{"formula": "clean Mo(110)", "case": "surface Mo atom (bonded to 10 Mo, and to N of the adsorbate; 0.1 Å above the adsorbate-free surface's top heavy atom; one of 4 alike) beside the adsorbed product of the step N2H4 → NH2* + NH2* (N2H4 dissociates at its N-N bond), adsorption density 0.89 nm⁻²", "xc": "r2SCAN+rVV10", "remark": "the product may have lower forms", "d_min(Mo–Mo) [angstrom]": 2.63, "Mo-Mo bond length (max) [angstrom]": 3.21, "surface–adsorbate Mo–N bond length [angstrom]": 2.18}